Compound & Symmetry & Theory & Remark & Magnetic moment per atom [Bohr magnetons per atom] \\
\hline
ruthenium tantalum oxide Ru$_{2}$TaO$_{6}$ & P4$_{2}$/mnm & r2SCAN & - & 0.00 \\
La11Cr4ThN20 & P4 & r2SCAN & - & 0.00 \\
Ca$_{14}$Ti$_{13}$O$_{38}$H$_{3}$(OH) & Pm & r²SCAN+U & - & 0.00 \\
Mn-Ru-Ga compound MnRu$_{3}$Ga$_{4}$ & R-3m & r2SCAN & - & 0.41 \\
Co2Ni5Al & P4/mmm & r2SCAN & - & 0.80 \\
HgInGaSnP$_{4}$ & I-4 & HSEsol & - & 0.00 \\
rhodium vanadium nitride RhV$_{26}$N$_{27}$ & P-6m2 & r2SCAN & the magnetic order is undecided & 0.03 \\
NaSr$_{4}$CuNi$_{4}$Ga$_{2}$Te$_{4}$O$_{24}$ & P-1 & r²SCAN+U & the magnetic order is undecided & 0.00 \\
cubic SrMnO$_{3}$ & - & r²SCAN+U & - & 0.00 \\
Y$_{7}$Ir$_{16}$O$_{45}$(BO$_{3}$) & P31m & r2SCAN & the magnetic order is undecided & 0.10 \\
manganese indium nitride MnInN$_{2}$ & I-42d & r2SCAN & - & 1.00 \\
Na$_{2}$SeS$_{4}$ & P2$_{1}$/c & HSE06+D3 & - & 0.00 \\